Ca2SrMgSi2 [Pmc2_1], superlattice with 1/1 periodicity | DFT-PBE | average distance d_avg from Sr to the 4 nearest atoms 3.111 Å